A (40-1) slab of W4B3 (C2/m) was studied in r2SCAN, where its γ_surf equals 2.82 J/m^2.
Measurements on MoS2 (P63/mmc) find a formation enthalpy of -276.1 kJ/mol (single crystal, 298 K). 1T-MoS2 was studied in optB86b-vdW, where its heat of formation equals -0.69 eV atom⁻¹.
LiNi4O5 (C2/m) was studied in r2SCAN, where its volumetric mass density equals 6.12 g cm⁻³, its energy relative to competing phases equals 21 meV/atom, its cohesive energy equals 4.74 eV atom⁻¹ and its N(E_F) equals 0.48 per eV per atom.
Within r2SCAN, Ti6ZnSb (P-6m2) is found to have a volume per atom of 16.9 Å³/atom.
hexagonal antiperovskite Ba3SbN was studied in a search for surface states (r2SCAN), where its surface band gap (semilocal DFT) equals 1.06 eV.
Within r2SCAN, AcPt2Al (Pnma) is found to have a volume per atom of 21.9 Å³/atom.
Within HSE06, M'-fergusonite HoTaO4 is found to have a volumetric mass density of 9.36 g cm⁻³ and an energy relative to competing phases of -64 meV/atom.
Within r2SCAN, Hf44WB90 (Cmmm) is found to have a volumetric mass density of 11.26 g cm⁻³, an energy relative to competing phases of 6 meV/atom, a cohesive energy of 7.31 eV atom⁻¹ and a N(E_F) of 0.11 per eV per atom.
ThP2S6 (P4_2/m) was studied in r2SCAN, where its volume per atom equals 27.2 Å³/atom.
Within r2SCAN, a (201) slab of Nb4NiGa (P4/mcc) (without spin polarization) is found to have a γ_surf of 2.53 J/m^2.
GaAl3P4 (P-43m) was studied in HSE06, where its calculated E_gap equals 2.31 eV.
Ba12PtAu6 (R-3) was studied in r2SCAN, where its volumetric mass density equals 6.08 g cm⁻³, its energy relative to competing phases equals 21 meV/atom, its cohesive energy equals 3.29 eV atom⁻¹ and its N(E_F) equals 0.78 per eV per atom.